{"compound": "thortveitite-type Co2As2O7", "method": "r2SCAN+U", "formation energy [eV/atom]": -1.4}
{"compound": "sulvanite Cu3NbS4", "space_group": "P-43m", "method": "r2SCAN", "formation energy [eV/atom]": -0.7}
{"compound": "K2Hg2PtCl8", "space_group": "C2/m", "method": "r2SCAN+rVV10", "formation energy [eV/atom]": -1.3}
{"compound": "V3As2", "space_group": "P4/m", "method": "r2SCAN", "formation energy [eV/atom]": -0.6}
{"compound": "LaAlO3", "space_group": "I4/mcm", "method": "r2SCAN", "formation energy [eV/atom]": -3.6, "experimental value": "La2Al2O6 (R-3c): formation enthalpy = -3588 kJ/mol, or -3.7185 eV/atom (298 K)"}
{"compound": "WxMo1−xB (x = 0.5)", "space_group": "I4_1/amd", "system": "disordered solid solution", "method": "r2SCAN", "formation energy [eV/atom]": -0.5}
{"compound": "Ti5Ge2.25Ga0.75", "space_group": "P6_3/mcm", "system": "disordered solid solution", "method": "r2SCAN", "formation energy [eV/atom]": -0.7}
{"compound": "PbxAg1−xSe (x = 0.867)", "space_group": "Fm-3m", "system": "disordered solid solution", "method": "r2SCAN+rVV10", "formation energy [eV/atom]": -0.6}
{"compound": "Co2Fe0.25V0.75Al", "space_group": "Fm-3m", "system": "disordered solid solution", "method": "r2SCAN", "formation energy [eV/atom]": -0.4}
{"compound": "NiAs-type FeSb", "method": "r2SCAN", "formation energy [eV/atom]": 0.1, "experimental value": "formation enthalpy = -10 kJ/mol (298 K)"}
{"compound": "Y3GaO6", "space_group": "Cmc2_1", "method": "r2SCAN", "formation energy [eV/atom]": -3.5}
{"compound": "(GaxGd1−x)2O3 (x = 0.9585)", "space_group": "C2/m", "system": "disordered solid solution", "method": "r2SCAN", "formation energy [eV/atom]": -2.1}
{"compound": "post-perovskite MgGeO3", "space_group": "Cmcm", "method": "r2SCAN", "formation energy [eV/atom]": -2.2, "experimental value": "MgGeO3 (phase not stated): formation enthalpy = -1208.3 kJ/mol (298 K)"}
{"compound": "CdxMg1−xSe (x = 0.114)", "space_group": "P6_3mc", "system": "disordered solid solution", "method": "r2SCAN+rVV10", "formation energy [eV/atom]": -1.4}
{"compound": "TlAcI", "space_group": "R-3m", "method": "r2SCAN+rVV10", "formation energy [eV/atom]": -1.1}
{"compound": "CaPd2P2", "space_group": "I4/mmm", "method": "r2SCAN", "formation energy [eV/atom]": -0.9}